Calculated properties

We ran PBEsol on Br atom adsorption on the (111) surface of Cu (Fm$\bar{3}$m) (Br* in the middle of the terrace (CN = 2 to terrace Cu), one adsorbate per 7.6 Å step length, non-reconstructed (332) vicinal slab, 11.7 Å terraces, close-packed B-step with a triangular microfacet) and found that its height h above the ideal (unrelaxed) terrace is 2.01 Å and its minimum Br-Cu distance is 2.42 Å.